r2SCAN+U predicts that Li11Mn13O32 [C2/m] has a fraction of the positive contribution to thermal expansion canceled by modes with negative Grüneisen parameters at 300 K (r2SCAN+U) of 0.00 %, a fully quasiharmonic direction-averaged coefficient of linear thermal expansion at 300 K (r²SCAN+U) of 10.6 ×10⁻⁶ K⁻¹ and a r2SCAN+U thermoelastic relaxation strength Δ at 300 K of 9.92 parts per thousand.
r2SCAN+U gives BaMn2O4 [P21/m] a fraction of the positive contribution to thermal expansion canceled by modes with negative Grüneisen parameters at 300 K (r2SCAN+U) of 0.00 %, a fully quasiharmonic direction-averaged coefficient of linear thermal expansion at 300 K (r²SCAN+U) of 14.4 ×10⁻⁶ K⁻¹ and a r2SCAN+U thermoelastic relaxation strength Δ at 300 K of 17.23 parts per thousand.